First-principles data

With mBEEF, we obtain for a neutral Se interstitial in Ni3GeSe4 (space group I-42m) (32-atom cell, from the pure elements) (remark: doubtful: it includes the strain energy of another functional's geometry) an E_f of 0.72 eV.